DFT results

According to r²SCAN, the (100) surface plane of cubic IrNb$_6$Si in F4$_1$32 has a work function of 3.9 eV.
According to a photodiode's simulation (drift-diffusion, with HSE06's gap and AMSET on r2SCAN's bands), orthorhombic Cd$_2$MgS$_3$ in Cmc2$_1$ has a photodiode bandwidth of 7.21 GHz, a bandwidth-efficiency product of 7.21 GHz, a saturation current density of 295.3 A/cm² and a quantum efficiency at 248 nm of 100 %.
At the r²SCAN level, Y7Cu2P3S5 in P3m1 shows a volume of 20 Å³ per atom.
According to DD-RSH-CAM with spin-orbit coupling, LuGeSe3 in P-31m has a calculated excess of the least direct gap over the band gap by DD-RSH-CAM of 0.00 eV.
At the r²SCAN level, monoclinic CrZnKO$_4$F in C2/c shows a volume of 14 Å³ per atom.
According to the bands' velocities (r2SCAN, with PBEsol's spin-orbit correction), orthorhombic ZrHfSb in Pnma has a plasma energy in r2SCAN, with any correction for spin-orbit coupling of 2.80 eV.
According to GGA-PBEsol, the (110) surface of Zr2Ru6B in Fm-3m has a work function of 4.2 eV.
At the r2SCAN+U+rVV10 level, the (100) surface plane of monoclinic WAlO$_4$ in C2/m shows a surface energy of 2.0 J/m².